DFT results

Calculations on Cu (space group Fm-3m) (fully relaxed (111)[1-10] shear deformation) with RPBE yield a τ_true(γ = 17.5%) of 2.01 GPa.

With r2SCAN, we obtain for MoSi2 (space group P6222) (C40 structure, in shear on (11-21) along [1-100], other stresses relaxed) (remark: treated as a metal, though r2SCAN gives it a small gap) a τ_true(γ = 1.4%) of 2.51 GPa, a τ_true(γ = 3.5%) of 6.24 GPa, a τ_true(γ = 7%) of 12.1 GPa, a τ_true(γ = 10.5%) of 17.2 GPa, a τ_true(γ = 14%) of 21.1 GPa and a τ_true(γ = 17.5%) of 23.7 GPa.

Calculations on an ordered substitutional alloy with Sn occupying 1/8 of the Ge sites in Ge (space group Fd-3m) (neutral Ge7Sn supercell, space group P-43m, (111)[11-2] shear, all other stress components relaxed) with PBEsol yield a τ_true(γ = 1.4%) of 0.47 GPa, a τ_true(γ = 3.5%) of 1.13 GPa, a τ_true(γ = 7%) of 2.13 GPa, a τ_true(γ = 10.5%) of 2.93 GPa, a τ_true(γ = 14%) of 3.50 GPa and a τ_true(γ = 17.5%) of 3.90 GPa.

With RPBE, we obtain for Ag3Sn (space group Pmmn) (D0ₐ-type (b < c < a), shear on the (001) plane in the [010] direction, all other stresses relaxed to zero) a τ_true(γ = 12.2%) of 1.86 GPa, a τ_true(γ = 12.7%) of 1.83 GPa, a τ_true(γ = 13.1%) of 1.78 GPa and a τ_true(γ = 14%) of 1.64 GPa.

Calculations on HfB2 (space group P6/mmm) (AlB2-type crystal, [-12-10] shear loading on (10-10), cell otherwise free to relax) with RPBE yield a τ_true(γ = 1.4%) of 3.58 GPa, a τ_true(γ = 3.5%) of 8.91 GPa, a τ_true(γ = 7%) of 17.6 GPa, a τ_true(γ = 10.5%) of 25.6 GPa, a τ_true(γ = 14%) of 32.3 GPa and a τ_true(γ = 17.5%) of 37.3 GPa.

Calculations on SnS2 (space group P-3m1) (1T, (0001)[-1100] shear, other stresses relaxed) with rev-vdW-DF2 (remark: the indices depend on the axes' setting, which may be turned 180° about c from the usual one) yield a τ_true(γ = 14%) of 0.97 GPa and a τ_true(γ = 17.5%) of 0.83 GPa.

With PBEsol, we obtain for InAs (space group F-43m) (fully relaxed (111)[11-2] shear deformation) a τ_true(γ = 1.4%) of 0.28 GPa, a τ_true(γ = 3.5%) of 0.69 GPa, a τ_true(γ = 7%) of 1.29 GPa, a τ_true(γ = 10.5%) of 1.80 GPa, a τ_true(γ = 14%) of 2.22 GPa and a τ_true(γ = 17.5%) of 2.56 GPa.

With r2SCAN, we obtain for TiAl3 (space group I4/mmm) (D022 structure, in shear on (001) along [010], other stresses relaxed) a τ_true(γ = 21%) of 16.6 GPa, a τ_true(γ = 22.8%) of 17.0 GPa, a τ_true(γ = 23.6%) of 16.9 GPa and a τ_true(γ = 24.1%) of 16.6 GPa.

Calculations on NbN (space group Fm-3m) (fully relaxed (111)[1-10] shear deformation) with r2SCAN (remark: in r2SCAN the structure is unstable, or nearly so, even before it's strained) yield a τ_true(γ = 1.4%) of 1.88 GPa, a τ_true(γ = 3.5%) of 5.03 GPa, a τ_true(γ = 7%) of 9.83 GPa, a τ_true(γ = 8.8%) of 11.7 GPa, a τ_true(γ = 9.6%) of 12.1 GPa and a τ_true(γ = 10.5%) of 11.7 GPa.

Calculations on SiO2 (space group P41212) (α-cristobalite structure, shear system (001)[010], remaining stresses zero) with r2SCAN (remark: past the peak, where the crystal may have given way) yield a τ_true(γ = 7%) of 1.91 GPa.

Calculations on GaP (space group F-43m) (fully relaxed (111)[11-2] shear deformation) with PBEsol yield a τ_true(γ = 21%) of 6.09 GPa, a τ_true(γ = 24.5%) of 6.41 GPa, a τ_true(γ = 28%) of 6.55 GPa, a τ_true(γ = 31.5%) of 6.62 GPa, a τ_true(γ = 35%) of 6.57 GPa and a τ_true(γ = 38.5%) of 6.43 GPa.

Calculations on ZrO2 (space group P21/c) (baddeleyite type, a < b < c, β = 99°, shear plane (110), shear direction [00-1], all other σ_ij = 0) with r2SCAN yield a τ_true(γ = 1.4%) of 1.11 GPa, a τ_true(γ = 3.5%) of 2.73 GPa, a τ_true(γ = 7%) of 5.30 GPa, a τ_true(γ = 8.8%) of 6.42 GPa, a τ_true(γ = 10.5%) of 7.14 GPa and a τ_true(γ = 11%) of 7.20 GPa.